Crystal, Symmetry, lab value, Functional, Remark, max. atomic spin moment ms [μ_B]
niobium vanadium molybdenum oxide (NbV2MoO6), R3, -, DFT (r2SCAN), -, 1.891
BiFeO3 (bismuth ferrite), R3c, "ordered moment = 3.7 μB (perovskite, for Fe, neutron diffraction)", hybrid DFT (HSE06), not the ground state, 4.010